r²SCAN with spin–orbit coupling run on L12 MnNi3 (Pm-3m) finished: spin contribution to the magnetization = 1.46 T; vs measured: saturation magnetisation 1.13 T (aged for maximum atomic ordering, approximate value)